Computed values

Calculations on an Ag atom occupying a Cd lattice site (Ag_Cd) in BaCaCdSb2 (Cmc21) (1 in 6) with DFT (PBEsol) yield a substitution energy of 0.46 eV.
With DFT (PBEsol), we obtain for a slab model of the (10-10) surface of LaPtPdIn (about 8 Å thick) a density of states within about 0.2 eV of the Fermi level of 0.589 states/eV per atom.
With r2SCAN meta-GGA, we obtain for a P atom occupying a B lattice site (P_B) (next to 1 B and 2 C) in YB2C (Pbam) (1 in 16) a lattice constant a of 6.802 Å, a lattice constant b of 6.851 Å, a lattice constant c of 3.787 Å, a mean distance from the doped site to its 3 nearest neighbours of 1.814 Å and a change in volume per atom of 2.506 %.
With LDA (VWN), we obtain for Ge at a substitutional site (Ge_Au) in face-centered cubic Au (1 in 27) (remark: doubtful) a density of states within about 0.4 eV of the Fermi level of 0.286 states/eV per atom.
Calculations on a neutral missing Mg atom (v_Mg) (next to 4 Ag and 10 Mg) in Mg6Ag2Ga (P-3m1) (36-atom cell, from the pure elements) with rVV10 (remark: doubtful: it includes the strain energy of another functional's geometry) yield a formation energy of 0.17 eV.
With mBEEF, we obtain for ordered Mg0.5Cd0.5S (Cm) a formation energy of -1.20 eV/atom.
Calculations on Hf substituting for In in ZnInAlTe4 (I-4) (1 in 5) with PET-OMat-S (machine-learned potential) yield a substitution energy of 0.07 eV.
With SG4, we obtain for a Ge atom occupying an Al lattice site (Ge_Al) (site 1 of 2) in Sc4Al3N7 (C2/m) (1 in 9) a substitution energy of 3.07 eV.
With DFT (PBEsol), we obtain for Ti3Ni (P63/mmc) a formation energy of -0.09 eV/atom.
With HSE06@PBE, we obtain for the (1 0 0) face of InAlPAs (Pmn21) (8.2 Å film) an ionization potential of 5.79 eV.
Calculations on the (10-10) face of Rh2NiZn3 (P-3m1) (3.6 Å film) with r2SCAN meta-GGA yield a density of states within about 0.2 eV of the Fermi level of 1.184 states/eV per atom.
With r2SCAN meta-GGA, we obtain for MgPd4In3 (I4/mmm) a lattice constant a of 4.611 Å and a lattice constant c of 12.81 Å.
Calculations on a S atom occupying a Cl lattice site (S_Cl) (next to 1 V) in K2VCl3F (Immm) (1 in 15) with DFT (PBEsol) (remark: not the ground state) yield a substitution energy of 1.02 eV.
With DFT (PBEsol), we obtain for the (0 0 1) face of Sr8Ca (I4/mmm) (11.8 Å film) a surface energy of 0.40 J/m2.
With DFT (PBEsol), we obtain for the (1 0 1) face of ScTiAg4 (P4/mmm) (12.8 Å film) a surface energy of 1.80 J/m2.
Calculations on a neutral Ge-on-Sn antisite (Ge_Sn) (site 2 of 4) in Sn4Ge3Si5 (Pmm2) (24-atom cell) with r2SCAN meta-GGA yield a mean outward shift of the defect site's first shell of neighbours of -0.129 Å and a largest shift of a host atom of 0.131 Å.